compound; symmetry; method; share of the density of states projected onto magnetic ions at the poorer gap edge in dynamical mean-field theory (0 if there is no gap or a wide band sets it) [%]
Cr6Ga3CN2; P6322; PBEsol+DMFT at 600 K with a fixed double counting; 0.00
CrTa17N9; Cm; PBEsol+DMFT at 600 K; 0.00